Task: estimate the DFT-r2SCAN result for an H atom (neighbours Zn at 1.68 Å (which has 4 O), Zn at 1.70 Å (4 O); nearest O at 2.40 and 2.42 Å) at interstitial H (charge 0; as H on metal; nearest metals Zn at 1.7 Å, Zn at 1.7 Å, Zn at 2.6 Å, Zn at 2.7 Å and Zn at 3.0 Å) in a-InGaZnO4 (cooling rate 270 K/ps) (remark: a learned potential made the glass; this form is never the stable one in HSE06).
Answer: s contribution to the local spin moment in the PAW sphere 0.135 electrons